Calculated properties

Y-doped wurtzite Al0.75Sc0.25N with Y on 8.33% of cation sites, (0001) film, biaxial strain ε = -1%, one quasi-random cation arrangement in an Al32Sc12Y4N48 cell by DFT (LDA) (remark: not checked against measurements) -> static dielectric constant in the c-plane, strain-clamped 9.99, static dielectric constant parallel to c at constant strain, ε_∥^S 13.31
Y-doped wurtzite Al0.83Sc0.17N with Y on 2.08% of cation sites, no applied stress, one SQS realization with cell contents Al39Sc8YN48 by hybrid DFT (HSE06) -> static dielectric constant in the c-plane, strain-clamped 8.67, static dielectric constant parallel to c at constant strain, ε_∥^S 10.94
zinc- and silicon-codoped wurtzite AlN, with 12.5% and 12.5% of cation sites occupied, respectively, no applied stress, one SQS realization with cell contents Al36Zn6Si6N48 by hybrid DFT (HSE06) -> static dielectric constant in the c-plane, strain-clamped 8.32, static dielectric constant parallel to c at constant strain, ε_∥^S 9.63
Lu-doped wurtzite GaN with Lu on 25% of cation sites, no applied stress, one SQS realization with cell contents Ga36Lu12N48 by hybrid DFT (HSE06) (remark: not checked against measurements) -> static dielectric constant in the c-plane, strain-clamped 10.00, static dielectric constant parallel to c at constant strain, ε_∥^S 12.13
wurtzite AlN with Yb on 33.3% of the cation sites, stress-free, one quasi-random Al32Yb16N48 cell by r2SCAN+rVV10 -> static dielectric constant in the c-plane, strain-clamped 9.44, static dielectric constant parallel to c at constant strain, ε_∥^S 12.47
wurtzite Al0.67Sc0.33N with B on 16.7% of the cation sites, (0001) film at +1% biaxial strain, one quasi-random Al24Sc16B8N48 cell by DFT (LDA) (remark: not checked against measurements) -> static dielectric constant in the c-plane, strain-clamped 11.70, static dielectric constant parallel to c at constant strain, ε_∥^S 19.05
Gd-doped wurtzite Al0.67Sc0.33N with Gd on 4.17% of cation sites, no applied stress, one SQS realization with cell contents Al30Sc16Gd2N48 by r2SCAN+rVV10 -> static dielectric constant in the c-plane, strain-clamped 9.81, static dielectric constant parallel to c at constant strain, ε_∥^S 13.61
Y-doped wurtzite AlN with Y on 33.3% of cation sites, (0001) film, biaxial strain ε = -3%, one quasi-random cation arrangement in an Al32Y16N48 cell by DFT (LDA) (remark: not checked against measurements) -> static dielectric constant in the c-plane, strain-clamped 10.93, static dielectric constant parallel to c at constant strain, ε_∥^S 12.62
wurtzite Zn0.67Mg0.33O:Li (8.33% of cation sites) with compensating O vacancies (4.17% of O sites), no applied stress, one SQS realization with cell contents Zn28Mg16Li4O46 by DFT-PBEsol (remark: not checked against measurements) -> static dielectric constant in the c-plane, strain-clamped 7.69, static dielectric constant parallel to c at constant strain, ε_∥^S 8.77
Sc-doped wurtzite GaN with Sc on 20.8% of cation sites, no applied stress, one SQS realization with cell contents Ga38Sc10N48 by r2SCAN+rVV10 (remark: not checked against measurements) -> static dielectric constant in the c-plane, strain-clamped 10.26, static dielectric constant parallel to c at constant strain, ε_∥^S 12.03
zinc- and titanium-codoped wurtzite AlN, with 16.7% and 16.7% of cation sites occupied, respectively, (0001) film, biaxial strain ε = -2%, one quasi-random cation arrangement in an Al32Zn8Ti8N48 cell by DFT (LDA) (remark: not checked against measurements) -> static dielectric constant in the c-plane, strain-clamped 10.12, static dielectric constant parallel to c at constant strain, ε_∥^S 12.04
Gd-doped wurtzite AlN with Gd on 33.3% of cation sites, (0001) film, biaxial strain ε = +3%, one quasi-random cation arrangement in an Al32Gd16N48 cell by DFT (r2SCAN) (remark: not checked against measurements) -> static dielectric constant in the c-plane, strain-clamped 11.80, static dielectric constant parallel to c at constant strain, ε_∥^S 15.31
wurtzite Al0.67Sc0.33N with Ge on 12.5% of the cation sites and compensating vacancies on 4.17% of the cation sites, stress-free, one quasi-random Al24Sc16Ge6N48 cell by DFT (r2SCAN) -> static dielectric constant in the c-plane, strain-clamped 9.94, static dielectric constant parallel to c at constant strain, ε_∥^S 13.12
wurtzite Al0.75Sc0.25N with O on 6.25% of the anion sites and compensating vacancies on 2.08% of the cation sites, stress-free, one quasi-random Al35Sc12N45O3 cell by r2SCAN+rVV10 -> static dielectric constant in the c-plane, strain-clamped 8.85, static dielectric constant parallel to c at constant strain, ε_∥^S 11.52
Ga-doped wurtzite Al0.67Sc0.33N with Ga on 8.33% of cation sites, no applied stress, one SQS realization with cell contents Al28Sc16Ga4N48 by r2SCAN+rVV10 -> static dielectric constant in the c-plane, strain-clamped 9.58, static dielectric constant parallel to c at constant strain, ε_∥^S 13.07
wurtzite Al0.67Sc0.33N with P on 8.33% of the anion sites, stress-free, one quasi-random Al32Sc16P4N44 cell by DFT (r2SCAN) -> static dielectric constant in the c-plane, strain-clamped 10.46, static dielectric constant parallel to c at constant strain, ε_∥^S 14.00